We ran B3LYP-D4/C-PCM with no outer waters on the monoanion [Ru(C2O4)2(H2O)2]⁻ in water solution (octahedral, doublet, ligand bound by 4 carboxyl O; ligand, in any protonation state: oxalate) and found that its highest harmonic vibrational frequency is 3790 cm⁻¹.